1. amorphous Al2O3 with 7.2 OH groups/nm², I atom (no bond to the surface; accepting 3 H bonds from O) of reacted HI (split into I (with no bond to the surface) and H (on O)), surface concentration Γ = 0.90 nm⁻²: HSE06 ΔSCF on r2SCAN+rVV10 geometries (remark: its lab check passed, but had no case like this; one small patch, and a learned potential made the glass; the surface is metastable, as it has a lower form; other products may be lower) I 3d5/2 binding energy (referenced to the vacuum level of the adsorbate-free surface, calibrated to one measured line) 623.97 eV
2. Mo(110), with half a layer of O in threefold hollows (2×1), I atom (bonded to C, and to 2 Mo of the surface) of intact adsorbed EtI, coverage 0.89 per nm²: r2SCAN ΔSCF on r2SCAN+rVV10 geometries (remark: its lab check passed, but had no case like this) BE(I 3d5/2) relative to the Fermi edge with single-line experimental calibration 620.54 eV